Within RPBE, clean RuAl(110) with adsorbed HCl (coverage 1.00 per nm², intact) (remark: the same calculation in r2SCAN+rVV10 missed its lab check; at best metastable, as a reacted form is lower in r2SCAN+rVV10) is found to have an adsorption energy (negative if bound) of -0.02 eV.
the gas-phase dissociative ionization e⁻ + SiF2(OH) → SiF(OH) + F⁺ + 2 e⁻ was studied in B2GP-PLYP-D3(BJ)//ωB97X-D3(BJ) (remark: not checked against measurements), where its thermochemical threshold energy at 0 K equals 21.89 eV.
TiO2 in the anatase structure with Ti-site substitution of 1 Hf per 8 f.u. (stress-free, space group P-42m, the ideal anatase cell's axes a ≤ b) was studied in PBEsol on r2SCAN+rVV10 geometries (remark: not checked against measurements), where its mean Born effective charge of O along a equals -3.19 e, its mean Born effective charge of O along b equals -3.19 e and its mean Born effective charge of O along c equals -2.79 e.
Within PBEsol on r2SCAN geometries, a Hf_Al center in NiAl (Pm-3m, No. 221) (rich limits set by the pure elements or spontaneous vacancies, ignoring other compounds) (remark: not checked against measurements) is found to have a solution energy (Ni-rich, Hf from bulk Hf) of -0.53 eV and a solution energy (Al-rich, Hf from bulk Hf) of 0.59 eV.
The reaction O-H* + O-Si(nPr)(OMe)2* → (O)2Si(nPr)(OMe)* + MeOH (later ligand exchange; following O-H* + Si(nPr)(OMe)3 → O-Si(nPr)(OMe)2* + MeOH; the grafted Si is bonded to one O of the surface) on amorphous SiO2 with an areal OH density of 4.1 groups/nm² (1.45 nm² cell) was studied in r2SCAN+rVV10 (remark: one patch of a glass that a learned potential made; the saddle covers only part of the step), where its lower bound on the transition state's imaginary frequency equals 739 cm-1.
Within PBEsol on r2SCAN+rVV10 geometries, a free-standing (100) slab of tetragonal (P42/nmc) Hf0.5Zr0.5O2 with 8 cation layers (indexed on a 3.6 × 3.6 × 5.2 Å cell, Hf and Zr in alternate planes, with 3 H2O taken up on each face per 37 Å² cell) (remark: not checked against measurements) is found to have an energy of the crystal that it was cut from relative to the bulk monoclinic (P21/c) phase of 106.7 meV per cation.
Within LAK on r2SCAN geometries, an O atom (neighbours Ga at 1.80 Å (which has 4 O), Ga at 1.82 Å (3 O), In at 2.16 Å (6 O); 2.61 Å from the defect) at an O vacancy holding one H (charge +1; as H on metal; the missing O was bonded to 1 In and 2 Ga; nearest metals Ga at 1.9 Å, Ga at 1.9 Å, In at 2.7 Å, Zn at 3.4 Å and In at 3.5 Å) in a-In–Ga–Zn–O with cation ratio In:Ga:Zn = 1:3:2 (remark: such values missed their lab check; a learned potential made the glass) is found to have a quadrupole coupling C_Q of ¹⁷O of 4.50 MHz and a field-gradient asymmetry η of 0.54.
gaseous W(CO)(N2)⁺ (sextet, cation of: carbonyl(dinitrogen)tungsten) was studied in ωB97X-D3(BJ), where its W-C distance equals 2.130 Å, its W-N distance (center to ligand) equals 2.214 Å and its C-W-N angle equals 180 degrees.
A Ti_Si center in 4H-SiC (on the quasi-cubic site of Si, net spin 0 μB at charge 0 and 1 μB at charge -1) was studied in HISS (remark: such values missed their lab check), where its relaxation energy (charge 0, from the geometry of charge -1) equals 0.45 eV, its Huang Rhys factor (charge 0, from the geometry of charge -1) equals 5.6, its effective phonon energy (charge 0, along the 0/-1 configuration coordinate) equals 75 meV, its relaxation energy (charge -1, from the geometry of charge 0) equals 0.44 eV, its Huang Rhys factor (charge -1, from the geometry of charge 0) equals 5.7 and its effective phonon energy (charge -1, along the 0/-1 configuration coordinate) equals 72 meV.
Within scalar-relativistic r2SCAN, a pair of neutral Si and Te atoms in vacuum (lowest electronic state found, head-on collision, by centre-of-mass energy) (remark: not checked against measurements) is found to have a distance of closest approach (at 1000 eV) of 0.558 Å and a distance of closest approach (at 3000 eV) of 0.3751 Å.
Within rev-vdW-DF2, CHCHCHCHCHO(a) → CHCHCCHCHO(a) + H(a) on the Ru(0001) facet (remark: this method missed its lab check) is found to have an activation barrier from the adsorbed reactant of 0.26 eV.
Within RPBE, a W_Sc center in Al3Sc (Pm-3m, No. 221) (remark: not checked against measurements) is found to have a formation energy relative to that of W's most stable site (extreme Al-rich limit, where a native defect costs no energy) of 0.00 eV, a formation energy relative to that of W's most stable site (extreme Sc-rich limit, where a native defect costs no energy) of 1.75 eV and a formation energy relative to that of W's most stable site (chemical potentials midway between their two extremes) of 0.26 eV.
An O atom (bonded to 1 Ga and 2 Zn at 1.83 to 1.95 Å) in a-In–Ga–Zn–O with cation ratio In:Ga:Zn = 2:1:3 (defect-free, quenched sample 1) was studied in r2SCAN with semicore states (remark: such values missed their lab check; a learned potential made the glass), where its quadrupole coupling C_Q of ¹⁷O equals 3.70 MHz.
BaZnSn (P63/mmc, No. 194) (r2SCAN structure) was studied in r2SCAN + Boltzmann transport with a constant mean free path (remark: this method missed its lab check; the mean Hall coefficient's sign depends on the scattering that is assumed; the bands' parts of the mean Hall coefficient nearly cancel, so unequal scattering could change even its sign; so anisotropic that a polycrystal's value can lie far from the mean), where its ordinary weak-field Hall coefficient at 295 K (negative if electron-like) (field along a) equals -39.6 ×10⁻¹⁰ m³/C, its ordinary weak-field Hall coefficient at 295 K (negative if electron-like) (field along c) equals 16.6 ×10⁻¹⁰ m³/C and its ordinary weak-field Hall coefficient at 295 K (negative if electron-like) (averaged over directions) equals -20.8 ×10⁻¹⁰ m³/C.
Within RPBE ΔSCF on r2SCAN+rVV10 geometries, a C atom (bonded to 3 H and C) of intact adsorbed EtI on clean Cu(111) (coverage 1.14 per nm²) (remark: its lab check passed, but had no case like this) is found to have a core-level C 1s binding energy (from the Fermi level, calibrated to one measured line) of 285.11 eV.
Within rev-vdW-DF2, an adlayer of PF3 on Si-terminated Mo5Si3(110) (1.01 nm² cell) is found to have a work function (1.0 per nm²) of 5.08 eV, a mean Bader charge per adsorbate (1.0 per nm²) of -0.24 e, a work function (2.0 per nm²) of 5.20 eV, a mean Bader charge per adsorbate (2.0 per nm²) of -0.23 e, a work function (3.0 per nm²) of 5.26 eV and a mean Bader charge per adsorbate (3.0 per nm²) of -0.22 e.